First-principles data

Calculations on tetragonal Ba6In2O10 (I4/m) with DFT-r2SCAN yield a vertical energy gap from the conduction band edge to the next band up of 1.30 eV, a minimum VB1–VB2 splitting over states near the VBM of 0.00 eV, a minimum eigenvalue of the hole effective-mass tensor of 8.77 m_e, a mh* along the heaviest direction of 13.9 m_e, a depth of the highest opposite-spin valence state below the valence band maximum of 0.00 eV and a VB1–VB2 splitting at the VBM of 0.09 eV.
With r2SCAN+rVV10, we obtain for rhombohedral ZnSnB2O6 (R-3) a vertical energy gap from the conduction band edge to the next band up of 3.11 eV, a minimum VB1–VB2 splitting over states near the VBM of 0.25 eV, a minimum eigenvalue of the hole effective-mass tensor of 1.41 m_e, a mh* along the heaviest direction of 3.86 m_e, a depth of the highest opposite-spin valence state below the valence band maximum of 0.00 eV and a VB1–VB2 splitting at the VBM of 0.51 eV.
With DFT-r2SCAN, we obtain for tetragonal Zn5SeS4 (I-4m2) a vertical energy gap from the conduction band edge to the next band up of 1.25 eV, a minimum VB1–VB2 splitting over states near the VBM of 0.00 eV, a minimum eigenvalue of the hole effective-mass tensor of 0.66 m_e, a mh* along the heaviest direction of 1.18 m_e, a depth of the highest opposite-spin valence state below the valence band maximum of 0.00 eV and a VB1–VB2 splitting at the VBM of 0.00 eV.
With r2SCAN+rVV10, we obtain for CsAg2VO4 (I-42m) a vertical energy gap from the conduction band edge to the next band up of 1.16 eV, a minimum VB1–VB2 splitting over states near the VBM of 0.45 eV, a minimum eigenvalue of the hole effective-mass tensor of 0.87 m_e, a mh* along the heaviest direction of 2.29 m_e, a depth of the highest opposite-spin valence state below the valence band maximum of 0.00 eV and a VB1–VB2 splitting at the VBM of 0.76 eV.
Calculations on orthorhombic GaBiO3 (Cmc21) with DFT-r2SCAN yield a vertical energy gap from the conduction band edge to the next band up of 0.19 eV, a minimum VB1–VB2 splitting over states near the VBM of 0.16 eV, a minimum eigenvalue of the hole effective-mass tensor of 1.83 m_e, a mh* along the heaviest direction of 4.74 m_e, a depth of the highest opposite-spin valence state below the valence band maximum of 0.00 eV and a VB1–VB2 splitting at the VBM of 0.38 eV.
Calculations on Ga(SO4)F (C2/c) with r2SCAN+rVV10 yield a vertical energy gap from the conduction band edge to the next band up of 2.08 eV, a minimum VB1–VB2 splitting over states near the VBM of 0.17 eV, a minimum eigenvalue of the hole effective-mass tensor of 2.00 m_e, a mh* along the heaviest direction of 9.49 m_e, a depth of the highest opposite-spin valence state below the valence band maximum of 0.00 eV and a VB1–VB2 splitting at the VBM of 0.31 eV.
Calculations on Zn2SiO4 (I-42d) with r2SCAN+rVV10 yield a vertical energy gap from the conduction band edge to the next band up of 3.94 eV, a minimum VB1–VB2 splitting over states near the VBM of 0.03 eV, a minimum eigenvalue of the hole effective-mass tensor of 4.24 m_e, a mh* along the heaviest direction of 8.52 m_e, a depth of the highest opposite-spin valence state below the valence band maximum of 0.00 eV and a VB1–VB2 splitting at the VBM of 0.15 eV.
With DFT-r2SCAN, we obtain for trigonal lithium thiogallate (P3m1) a vertical energy gap from the conduction band edge to the next band up of 4.04 eV, a minimum VB1–VB2 splitting over states near the VBM of 0.00 eV, a minimum eigenvalue of the hole effective-mass tensor of 1.23 m_e, a depth of the highest opposite-spin valence state below the valence band maximum of 0.00 eV and a VB1–VB2 splitting at the VBM of 0.00 eV.
With DFT-r2SCAN, we obtain for tetragonal magnesium acetylide (P42/mnm) a vertical energy gap from the conduction band edge to the next band up of 2.84 eV, a minimum VB1–VB2 splitting over states near the VBM of 0.00 eV, a minimum eigenvalue of the hole effective-mass tensor of 1.16 m_e, a mh* along the heaviest direction of 1.79 m_e, a depth of the highest opposite-spin valence state below the valence band maximum of 0.00 eV and a VB1–VB2 splitting at the VBM of 0.00 eV.
Calculations on rhombohedral InGa3B4O12 (R-3) with r2SCAN+rVV10 yield a vertical energy gap from the conduction band edge to the next band up of 1.27 eV, a minimum VB1–VB2 splitting over states near the VBM of 0.02 eV, a minimum eigenvalue of the hole effective-mass tensor of 2.63 m_e, a mh* along the heaviest direction of 48.25 m_e, a depth of the highest opposite-spin valence state below the valence band maximum of 0.00 eV and a VB1–VB2 splitting at the VBM of 0.19 eV.
Calculations on hexagonal Dy(OH)3 (P63/m) with r2SCAN+rVV10 yield a vertical energy gap from the conduction band edge to the next band up of 1.90 eV, a minimum VB1–VB2 splitting over states near the VBM of 0.69 eV, a minimum eigenvalue of the hole effective-mass tensor of 0.64 m_e, a mh* along the heaviest direction of 2.25 m_e, a depth of the highest opposite-spin valence state below the valence band maximum of 0.00 eV and a VB1–VB2 splitting at the VBM of 0.79 eV.
With r2SCAN+rVV10, we obtain for monoclinic GeAs2O7 (P21/c) a vertical energy gap from the conduction band edge to the next band up of 1.30 eV, a minimum VB1–VB2 splitting over states near the VBM of 0.00 eV, a minimum eigenvalue of the hole effective-mass tensor of 2.95 m_e, a mh* along the heaviest direction of 24.5 m_e, a depth of the highest opposite-spin valence state below the valence band maximum of 0.00 eV and a VB1–VB2 splitting at the VBM of 0.00 eV.
Calculations on CdCl2 (R-3m) with r2SCAN+rVV10 yield a vertical energy gap from the conduction band edge to the next band up of 2.61 eV, a minimum VB1–VB2 splitting over states near the VBM of 0.00 eV, a minimum eigenvalue of the hole effective-mass tensor of 1.05 m_e, a mh* along the heaviest direction of 2.46 m_e, a depth of the highest opposite-spin valence state below the valence band maximum of 0.00 eV and a VB1–VB2 splitting at the VBM of 0.09 eV.
With r2SCAN+rVV10, we obtain for trigonal Al3GaGe4As4O24 (P-3) a vertical energy gap from the conduction band edge to the next band up of 1.08 eV, a minimum VB1–VB2 splitting over states near the VBM of 0.04 eV, a minimum eigenvalue of the hole effective-mass tensor of 0.74 m_e, a mh* along the heaviest direction of 10.39 m_e, a depth of the highest opposite-spin valence state below the valence band maximum of 0.00 eV and a VB1–VB2 splitting at the VBM of 0.15 eV.
With r2SCAN+rVV10, we obtain for K2AgNbS4 (Fddd) a vertical energy gap from the conduction band edge to the next band up of 0.10 eV, a minimum VB1–VB2 splitting over states near the VBM of 0.41 eV, a minimum eigenvalue of the hole effective-mass tensor of 0.93 m_e, a mh* along the heaviest direction of 4.31 m_e, a depth of the highest opposite-spin valence state below the valence band maximum of 0.00 eV and a VB1–VB2 splitting at the VBM of 0.52 eV.
With r2SCAN+rVV10, we obtain for cubic YAgCs2F6 (Fm-3m) a vertical energy gap from the conduction band edge to the next band up of 2.16 eV, a minimum VB1–VB2 splitting over states near the VBM of 0.00 eV, a minimum eigenvalue of the hole effective-mass tensor of 4.27 m_e, a mh* along the heaviest direction of 4.27 m_e, a depth of the highest opposite-spin valence state below the valence band maximum of 0.00 eV and a VB1–VB2 splitting at the VBM of 0.00 eV.